Compound  Space group  Case  Functional  Result
Zr2N2O  I4/mmm  -  HSE12s  calculated direct band gap 3.207 eV
Sc3In2Al2N7  R-3m  biaxial ε∥ = +2%, (0001) plane  PBE0  calculated direct band gap 3.154 eV; strain energy Es 13.63 meV per atom; mean in-plane normal stress in the tension-positive convention 9.821 GPa